Calculated properties

- wurtzite GaN with Lu on 16.7% of the cation sites, (0001) film at +2% biaxial strain, one quasi-random Ga40Lu8N48 cell, uniform polarization reversal through the layered hexagonal structure: r2SCAN+rVV10 (remark: this method missed its lab check; real films switch at far lower fields) intrinsic E_c from the steepest slope of the path (forward) 29.9 MV/cm, intrinsic switching field from the maximum slope of the energy path, backward 30.1 MV/cm
- amorphous 2:2:1 indium-gallium-zinc oxide, O atom (bonded to 3 In and 1 Ga; to 2 In and 1 Ga without the defect; 3.18 Å from the defect) at interstitial H (charge -1; as H on metal; nearest metals Ga at 1.6 Å, In at 2.7 Å, Zn at 2.8 Å, In at 3.1 Å and Ga at 3.5 Å): DFT (r2SCAN) (remark: not checked against measurements; a learned potential made the glass; usually not the lowest form at this charge; includes a lasting rearrangement of the glass; without the cell's charged background, about 0.2 eV higher per unit of positive charge; with the core hole its sign may differ) O 1s binding energy shift in the initial-state approximation, relative to the O mean in the pristine film 0.05 eV, ΔE_B(O 1s, initial state) with respect to the same site in the defect-free cell -0.06 eV